Task: estimate the PBE0-D3(BJ)//ωB97X-D3(BJ) result for the gas-phase dissociative ionization e⁻ + Hf(OH)3 → Hf(OH)2⁺ + OH + 2 e⁻ (remark: not checked against measurements).
Answer: thermochemical threshold energy at 0 K 11.85 eV

Q: What does RPBE//rev-vdW-DF2 give for the reaction MoO(OH)Cl2* → MoO(OH)Cl* + Cl* on Mo/N-terminated β-Mo2N(001)?
A: The activation barrier from the adsorbed reactant is 0.56 eV.

Task: estimate the r2SCAN result for Pd-Al divacancy in Pd2Al3 (P-3m1) (remark: this method missed its lab check on diffusion in compounds; a lower path may exist).
Answer: migration barrier (in the basal plane) 1.31 eV, activation energy of diffusion, formation plus migration (in the basal plane, stoichiometric crystal at 300 °C) 4.10 eV, migration barrier (along c) 1.59 eV and activation energy of diffusion, formation plus migration (along c, stoichiometric crystal at 300 °C) 4.37 eV

Task: estimate the ωB97M-V with measured sublimation enthalpies result for the reaction RhH(PF3)4(g) → Rh(s) + 4 PF3(g) + 1/2 H2(g) (remark: this method missed its lab check).
Answer: reaction enthalpy at 298 K 1.48 eV

Task: estimate the ωB97M-V/C-PCM//B3LYP-D4 result for the cleavage of the Ta–O bond by aqueous OH⁻ in the TaO(OH)2-OTaO(OH)2 cluster model of Ta2O5 (3 additional explicit water molecules, 1 M etchant, hydrolysis) (remark: this method missed its lab check; the change with temperature is unreliable; the metal has fewer neighbors than in many solids, so may react far more easily than its film; the metal may hold too few waters; ωB97M-V's barriers on metals are below measured ones; forms with a further bridge, which can be much lower, were left out).
Answer: log10 of the Eyring rate per bond in s⁻¹ (80 °C, 1 mol/L of etchant) -1.9

Q: What does HSE06 on r2SCAN geometries give for an O atom (bonded to 2 In and 2 Ga; 3.49 Å from the defect) at an O vacancy (charge 0; the missing O was bonded to 3 In; nearest metals In at 1.9 Å, In at 1.9 Å, In at 2.0 Å, Ga at 3.5 Å and In at 3.8 Å) in amorphous In-Ga-Zn oxide (In:Ga:Zn = 3:1:1) (remark: such values missed their lab check; a learned potential made the glass)?
A: The quadrupole coupling C_Q of ¹⁷O is 4.33 MHz.

Q: What does r2SCAN+rVV10 give for an O atom (in C6H15O3Si; bonded to C and Si; one of 2 alike) of reacted Si(OEt)4 (split into C6H15O3Si (on Si) and C2H5O (on Si)) on bare Si(100), with buckled dimers (p(2×2)) (coverage 0.85 per nm²) (remark: other products may be lower)?
A: The bond length O-C is 1.45 Å, the bond length O-Si is 1.61 Å and the height above the adsorbate-free surface's top heavy atom is 2.4 Å.

Task: estimate the r2SCAN ΔSCF on r2SCAN+rVV10 geometries result for a Cl atom (bonded to Si; Cl-Si 2.04 Å; one of 4 alike) of intact adsorbed Si2Cl6 on a-Si3N4 with 4.3 NH2/nm² and 4.3 NH/nm² (areal coverage of 0.86 per square nanometer) (remark: its lab check passed, but had no case like this; one small patch, and a learned potential made the glass; the surface is metastable, as it has a lower form).
Answer: core-level Cl 2p3/2 binding energy (from the vacuum level of the adsorbate-free surface, calibrated to one measured line) 203.82 eV

Q: What does rev-vdW-DF2 give for Si2 adsorbed on Ru(0001) (remark: an adsorbate's atoms are at most weakly bonded to each other)?
A: The net Bader charge on the adsorbate is 0.76 e, the work function change on adsorption (one adsorbate per 1.02 nm²) is -0.10 eV and the highest harmonic wavenumber of the adsorbate is 305 cm-1.

Task: estimate the r2SCAN+rVV10 with HSE06 band edges result for Cr(i) in α-GeSe (remark: a lower state may be missing; a further charge may be stable).
Answer: highest stable charge 2 e and lowest stable charge 0.00 e

Task: estimate the scalar-relativistic CCSD(T) result for a neutral Y atom interacting with a neutral Te atom in vacuum (lowest state found, head-on (180° c.m. scattering), c.m. energies) (remark: not checked against measurements).
Answer: distance of closest approach (at 3000 eV) 0.496 Å

Task: estimate the r2SCAN with spin–orbit coupling + Boltzmann transport with a constant relaxation time result for Zr5Sn3P (P63/mcm) (r2SCAN structure) (remark: the same calculation in r2SCAN missed its lab check on Hall coefficients for a constant mean free path; a component's sign depends on the scattering that is assumed).
Answer: ordinary weak-field Hall coefficient at 295 K (negative if electron-like) (field along a) 6.09 ×10⁻¹⁰ m³/C, ordinary weak-field Hall coefficient at 295 K (negative if electron-like) (field along c) -4.15 ×10⁻¹⁰ m³/C and ordinary weak-field Hall coefficient at 295 K (negative if electron-like) (averaged over directions) 2.68 ×10⁻¹⁰ m³/C

Task: estimate the scalar-relativistic CCSD(T) result for a neutral F atom interacting with a neutral Sc atom in vacuum (lowest state found, referenced to the free atoms) (remark: not checked against measurements).
Answer: interaction energy (0.125 Å apart) 9527.2 eV, interaction energy (0.15 Å apart) 6979.6 eV, interaction energy (0.2 Å apart) 4046.7 eV, interaction energy (0.25 Å apart) 2524.3 eV, interaction energy (0.3 Å apart) 1679.0 eV and interaction energy (0.35 Å apart) 1181.0 eV

Q: What does r2SCAN ΔSCF on r2SCAN+rVV10 geometries give for a C atom (in C5H7O2; bonded to H and 2 C) of reacted acetylacetone (enol) (split into C5H7O2 (on Hf) and H (on O)) on hydroxylated monoclinic HfO2 (001) facet with 7.6 μ-OH groups per nm² (areal coverage of 0.95 per square nanometer) (remark: not checked against measurements; other products may be lower)?
A: The core-level C 1s binding-energy shift (relative to C bonded to H and 2 C in gaseous Hacac) is -1.08 eV, the initial-state part of the C 1s shift (relative to C bonded to H and 2 C in gaseous Hacac) is 0.09 eV and the final-state (screening) part of the C 1s shift (relative to C bonded to H and 2 C in gaseous Hacac) is -1.17 eV.

Q: What does r2SCAN give for an O atom (bonded to 2 Ga and 1 Zn at 1.80 to 2.03 Å) in amorphous InGaZnO4 of low density (5.53 g/cm³) (defect-free, quenched sample 1) (remark: such values missed their lab check; a learned potential made the glass)?
A: The quadrupole coupling C_Q of ¹⁷O is 4.62 MHz and the field-gradient asymmetry η is 0.54.

Q: What does unimolecular rate theory on r2SCAN-D4//PBE0-D3(BJ) give for gaseous CH3CH(CH3)CH3 (10 Pa in 100 Pa of N2) (remark: the same calculation in ωB97M-V missed its lab check on main-group rates; faster routes may be missing)?
A: The log10 of an upper bound on the total one-step unimolecular decomposition rate in s⁻¹ (100 °C) is -25.9, the log10 of an upper bound on the total one-step unimolecular decomposition rate in s⁻¹ (200 °C) is -16.2, the log10 of an upper bound on the total one-step unimolecular decomposition rate in s⁻¹ (300 °C) is -9.9, the log10 of an upper bound on the total one-step unimolecular decomposition rate in s⁻¹ (400 °C) is -5.5 and the temperature at which an upper bound on the total one-step unimolecular decomposition rate reaches 0.01 s⁻¹ is 510 °C.

Q: What does HSE06 on r2SCAN geometries give for a Ga atom (with a share of the trapped electrons; neighbours O at 1.86, 1.93 and 2.11 Å; H at 2.04 Å; nearest metal Ga at 2.44 Å; 1.5 Å from the defect) at an O vacancy holding one H (charge -1; as H on metal; the missing O was bonded to 3 Ga; nearest metals Ga at 1.5 Å, Ga at 1.7 Å, Ga at 2.2 Å, Ga at 2.9 Å and Ga at 3.4 Å) in amorphous Ga2O3 (remark: such values missed their lab check; a learned potential made the glass; metals trap two of the electrons, and in HSE06 such forms are almost never as stable as charge +1; includes a lasting rearrangement of the glass)?
A: The quadrupole coupling C_Q of ⁷¹Ga is -40.7 MHz and the field-gradient asymmetry η is 0.58.

Q: What does HSE06 + transition-state theory with r2SCAN prefactors give for oxygen vacancy in amorphous mixed In–Zn oxide, metal ratio In:Zn = 1:3 (number of atoms: 153, sample index: 2) (remark: a learned potential made the glass; not checked against measurements)?
A: The activation energy of the defect's diffusivity (charge +2, 100 to 400 °C) is 1.49 eV and the log10 of the diffusivity's Arrhenius prefactor in cm²/s (charge +2, 100 to 400 °C) is -0.5.

Task: estimate the r2SCAN with spin–orbit coupling + Boltzmann transport with a constant mean free path result for C40 TaSi2 (r2SCAN-optimized geometry) (remark: not checked against measurements).
Answer: transverse orbital magnetoresistance Δρ/ρ (averaged over three axes, with field times mean free path at 100 T nm) 0.69 %, transverse orbital magnetoresistance Δρ/ρ (averaged over three axes, with field times mean free path at 1000 T nm) 28 %, longitudinal orbital magnetoresistance Δρ/ρ (averaged over three axes, with field times mean free path at 100 T nm) 0.45 % and longitudinal orbital magnetoresistance Δρ/ρ (averaged over three axes, with field times mean free path at 1000 T nm) 17 %

Q: What does r2SCAN+rVV10 give for tetrakis(dimethylamido)hafnium adsorbed on a full inhibitor layer of acetylacetone (enol) (bound by Hacac + OH* → C5H7O2* + H2O; 2.0 per nm²) on a-TiO2 slab with 4.1 surface OH per nm² (in-plane cell area 1.46 nm²) (remark: one patch of a glass that a learned potential made)?
A: The shortest distance from the molecule's Hf to an inhibitor's O is 2.46 Å, the shortest distance from the molecule's N to the surface's Ti is 2.26 Å, the shortest distance from the molecule's Hf to the surface's O is 2.25 Å, the height of the precursor's Hf above the undisturbed layer's top heavy atom is -0.6 Å and the net Bader charge of the adsorbed molecule is 0.20 e.

Q: What does optB88-vdW//rev-vdW-DF2 give for SiFCH3(ads) → CH3(ads) + SiF(ads) on Si-terminated t-MoSi2(112) (remark: the same calculation in rev-vdW-DF2 missed its lab check)?
A: The activation barrier from the adsorbed reactant is 1.27 eV.

Q: What does LAK on r2SCAN geometries give for a Zn atom (neighbours O at 1.93, 1.96 and 1.97 Å; nearest metal In at 3.07 Å; 1.89 Å from the defect) at an O vacancy (charge +1; the missing O was bonded to 2 In and 3 Zn; nearest metals Zn at 1.9 Å, In at 2.2 Å, Zn at 2.4 Å, Zn at 2.6 Å and In at 2.6 Å) in a-In-Zn-O (cation ratio In:Zn = 1:1) (remark: a learned potential made the glass; it may ionize in a larger cell; this form is never the stable one in HSE06)?
A: The net s spin on the atom (in its PAW sphere) is 0.030 electrons, the net p spin on the atom (in its PAW sphere) is 0.042 electrons and the net d spin on the atom (in its PAW sphere) is 0.012 electrons.

Q: What does B2GP-PLYP-D3(BJ)//ωB97X-D3(BJ) give for the gas-phase dissociation ZrCl3(NEtMe) → ZrCl3 + NEtMe (remark: not checked against measurements)?
A: The bond dissociation energy at 0 K is 4.03 eV.

Q: What does LAK on r2SCAN geometries give for a Ga atom (bonded to 4 O; 3.43 Å from the defect) at interstitial H (charge +1; as a hydroxyl; nearest metals Ga at 2.5 Å, Ga at 2.5 Å, Ga at 2.7 Å, Ga at 2.7 Å and Ga at 2.8 Å) in In-Ga-Zn oxide (amorphous, 1:4:1 metal atomic ratio) (remark: such values missed their lab check; a learned potential made the glass)?
A: The quadrupole coupling C_Q of ⁷¹Ga is 16.7 MHz.

Q: What does r2SCAN give for fcc Ca (remark: not checked against measurements)?
A: The squared Drude plasma energy is 21.7 eV².

Task: estimate the ωB97M-V//ωB97X-D3(BJ) result for the gas-phase ion-pair formation e⁻ + HfCl4(NMe3) → HfCl4⁻ + NMe3⁺ + e⁻ (remark: not checked against measurements).
Answer: thermochemical threshold energy at 0 K 7.65 eV

Q: What does r2SCAN+rVV10 give for pseudomorphic Ta on single-layer MoS2 (3-monolayer film)?
A: The work function is 4.55 eV, the shortest distance from the first layer to substrate S is 2.46 Å, the Bader charge per atom of the first layer is 0.63 e, the magnitude of the top layer's Hirshfeld spin moment per atom is 0.56 μB and the top layer's d-band centre relative to the Fermi level is 1.21 eV.

Q: What does r2SCAN+rVV10 on rescaled r2SCAN geometries give for interstitial F in RuAl (Pm-3m) (most stable site, F next to 2 Al and 2 Ru, F taken from HF with release of H2) (remark: not checked against measurements)?
A: The solution energy (without zero-point energy) is 3.68 eV and the solution energy (with zero-point energy from r2SCAN) is 3.63 eV.

Task: estimate the HSE06-D3(BJ)//r2SCAN+rVV10 result for the reaction O-H* + HfCl4 → O-HfCl3* + HCl (first ligand exchange) on hexagonal La2O3(0001) hydroxylated to 10.0 OH/nm² (in-plane supercell area 1.20 nm²) (remark: not checked against measurements).
Answer: reaction energy (from the separated reactants to the separated products, at the best site found) -3.10 eV

Q: What does rev-vdW-DF2 give for the (110) facet of CoSi2, Co/Si-terminated, with adsorbed NO (slab cell with a surface area of 1.21 nm²) (remark: the surface itself rearranges; at best metastable in rev-vdW-DF2; a forced packing, past saturation)?
A: The work function (13.2 per nm²) is 5.97 eV and the mean Bader charge per adsorbate (13.2 per nm²) is -0.96 e.

Task: estimate the HSE06 result for interstitial O near the interface of SiO2 on Si(001) under 1.5% biaxial compression (6.0 Å into the amorphous SiO2 from interface 1, bonded to 2 Si at charge 0, bonded to 2 Si at charge -2, Fermi level at the VBM of Si, against O2 molecules) (remark: one site in one model; probably a metastable form; the defect moves or rebonds away from this site; not converged with the cell's size; its depth differs with its charge; not checked against measurements).
Answer: formation energy (charge -2) -0.19 eV

Task: estimate the r2SCAN result for Sc-doped wurtzite AlN with Sc on 41.7% of cation sites ((0001) film, equibiaxial strain 0%, one SQS realization, cell contents Al28Sc20N48) (remark: not checked against measurements).
Answer: longitudinal sound speed along c at open circuit 8.32 km/s